Simulation summary

Q: What does HISS give for CuCo2As2O8 (space group P-1) (remark: doubtful)?
A: The CBM effective mass is 4.36 m0.